Simulation summary

formula & system & theory & remark & log10 of the net rate per site in s⁻¹, ignoring competing reactions (250 °C) & log10 of the net rate per site in s⁻¹, ignoring competing reactions (350 °C) \\
\hline
bare W(110) surface & reaction [C2H5O]* + HfI4 → I* + [C2H5O]HfI3 at a full inhibitor layer of ethanol (bound by EtOH → C2H5O* + ½ H2; 6.7 per nm²), less one molecule per cell,, surface cell area 1.48 nm², p = 10 Pa & transition-state theory on r²SCAN+rVV10 & not checked against measurements; from a constrained structure, not a true saddle; the reference layer relaxed to a lower form; the separated products may be too high; the top may be a constrained point on the way into the layer; with estimated vibrations & -12.9 & -11.1 \\